First-principles data

According to HISS, a Si dangling bond (backed by three O) with added O near the interface of SiO2 on Si0.75Ge0.25(110) strained to Si (4.3 Å into the amorphous SiO2 from interface 2) (remark: one site in one model; shallow levels aren't counted; a lower structure may be missing) has a stable charge across the gap of Si0.75Ge0.25 of -1 e.